Computed values

* gold in Fm3̄m, Mo_Au at the (111) CTB: r²SCAN local magnetic moment on Mo in the site adjacent to the fault plane 2.51 μ_B, magnetic moment of Mo far from the fault 2.42 μ_B